DFT results

formula, space group, system, functional, remark, result
CuCoS4, P21/c, (010) surface, r²SCAN, -, adsorption energy of H by r2SCAN 0.18 eV; adsorption energy of S by r2SCAN 0.68 eV; adsorption energy of H less that of S by r2SCAN -0.50 eV
Ce2Ni2In (201), P4/mbm, -, r²SCAN, -, adsorption energy of H by r2SCAN -0.79 eV; adsorption energy of N by r2SCAN -1.81 eV; adsorption energy of H less that of N by r2SCAN 1.02 eV
TiReB, Cmcm, -, r²SCAN, −1.07 eV and −0.76 eV on other faces, adsorption energy of H by r2SCAN -1.03 eV
Pt2Bi3Sb (100), P21, -, r²SCAN, -, adsorption energy of H by r2SCAN -0.071 eV; adsorption energy of CO by r2SCAN -0.96 eV; adsorption energy of H less that of CO by r2SCAN 0.89 eV
Hf2Bi (001), I4/mmm, -, r²SCAN, -, adsorption energy of H by r2SCAN -0.04 eV; adsorption energy of N by r2SCAN -0.57 eV; adsorption energy of H less that of N by r2SCAN 0.53 eV
LaCo3Ga2 (20-21), P6/mmm, -, r²SCAN, -, adsorption energy of H by r2SCAN -0.87 eV; adsorption energy of O by r2SCAN -1.58 eV; adsorption energy of H less that of O by r2SCAN 0.71 eV
rock-salt hafnium nitride (100), Fm-3m, -, r²SCAN, -, adsorption energy of H by r2SCAN -0.70 eV
Mn2Fe3Ga3, Pmmm, "(112) surface, slab: large", r²SCAN, -, adsorption energy of H by r2SCAN -0.898 eV